Calculated properties

Calculations on tetragonal Au2AgSn (space group P4/mmm) with MACE-MPA-0 (machine-learned potential) yield a shear modulus (Hill average) of 12.55 GPa, a Young's modulus (Hill average) of 35.86 GPa, an elastic constant C11 of 85.16 GPa, an elastic constant C12 of 78.59 GPa, an elastic constant C13 of 77.45 GPa and an elastic constant C33 of 128.5 GPa.